Computed values

According to r2SCAN+rVV10, tetragonal VBi$_{2}$O$_{5}$ (I4mm, no. 107) has a calculated density of 8.26 g cm⁻³, a decomposition energy (negative if stable) of 81 meV atom⁻¹ and a cohesive energy (E$_{coh}$) of 4.87 eV atom⁻¹.
At the r2SCAN+D4 level, orthorhombic C$_{3}$H$_{3}$S$_{2}$Cl (Cmcm, no. 63) shows a calculated density of 1.65 g cm⁻³ and a decomposition energy (negative if stable) of 167 meV atom⁻¹.
According to r2SCAN+rVV10, RbBe2F5 (R3) has a calculated density of 3.04 g cm⁻³, a decomposition energy (negative if stable) of 23 meV atom⁻¹ and a cohesive energy (E$_{coh}$) of 5.07 eV atom⁻¹.
At the DFT (PBE) level, orthorhombic tellurium (F222, no. 22) shows a calculated density of 6.39 g cm⁻³, a decomposition energy (negative if stable) of 59 meV atom⁻¹, a cohesive energy (E$_{coh}$) of 2.36 eV atom⁻¹ and an electronic density of states at the Fermi level N(E$_{F}$) of 0.48 per eV per atom. Measurements on Te (P3121) find a cohesive energy of 196.6 kJ/mol (standard enthalpy of atomization). Measurements on Te (hexagonal (trigonal symmetry), P3121) find a density of 6.24 g/cm³ (298 K).
According to DFT (r2SCAN), cubic europium(II) metasilicate (Pm$\bar{3}$m, no. 221) has a calculated density of 7.63 g cm⁻³, a decomposition energy (negative if stable) of 273 meV atom⁻¹, a cohesive energy (E$_{coh}$) of 6.00 eV atom⁻¹ and an electronic density of states at the Fermi level N(E$_{F}$) of 0.35 per eV per atom.
According to r2SCAN+U, orthorhombic CrPdKF$_{6}$ (Pmmm, no. 47) has a calculated density of 3.81 g cm⁻³ and a decomposition energy (negative if stable) of 51 meV atom⁻¹.
At the DFT (PBEsol) level, tetragonal AgRbO (I4/mmm, no. 139) shows a calculated density of 4.87 g cm⁻³.
According to DFT (PBE), D023 ZrAl3 (I4/mmm) has a calculated density of 4.09 g cm⁻³, a decomposition energy (negative if stable) of -84 meV atom⁻¹, a cohesive energy (E$_{coh}$) of 4.61 eV atom⁻¹ and an electronic density of states at the Fermi level N(E$_{F}$) of 0.26 per eV per atom. Measurements on ZrAl3 (I4/mmm) find a density of 4.1 g/cm³ (tetragonal).